Computed values

DFT-HSE06 predicts that La2Sc4Bi2S (Cm) has a density of states within about 0.2 eV of the Fermi level of 0.697 states/eV per atom. DFT-HSE06 predicts that Ta3W3Mo2 (Immm, orthorhombic) has a density of states within about 0.2 eV of the Fermi level of 0.428 states/eV per atom. DFT-HSE06 gives Ti2NiLi5 (I4/mmm, tetragonal) a density of states within about 0.2 eV of the Fermi level of 0.545 states/eV per atom. DFT-r2SCAN gives TiPt7 (Fm-3m) a density of states within about 0.2 eV of the Fermi level of 1.016 states/eV per atom. DFT-HSE06 gives rhombohedral perovskite LaNiO3 (+3% (0001) biaxial strain) a density of states within about 0.2 eV of the Fermi level of 0.247 states/eV per atom, an energy relative to the unstrained cell of 20.15 meV/atom and a mean in-plane stress, positive in tension of 9.460 GPa. DFT-PBEsol gives Pt2CuAl4 (I4/mmm) (on the lattice of Co2CuAl4) a density of states within about 0.2 eV of the Fermi level of 0.313 states/eV per atom, a shear modulus (Hill average) of 79.15 GPa, a Young's modulus (Hill average) of 211.1 GPa, an elastic constant C13 of 177.4 GPa, an elastic constant C33 of 272.9 GPa and an elastic constant C44 of 104.4 GPa. DFT-r2SCAN predicts that Mn4Fe4Co (I4/mmm, tetragonal) has a density of states within about 0.2 eV of the Fermi level of 0.762 states/eV per atom, a spin polarisation near the Fermi level of 50.59 % and a largest spin moment on one atom of 2.196 μB. SCAN+rVV10 predicts that Ti2Fe (I4/mmm) (+0.5% biaxial strain in the (110) plane) has a density of states within about 0.2 eV of the Fermi level of 1.093 states/eV per atom and a mean Fermi velocity of 2.594 10⁵ m/s.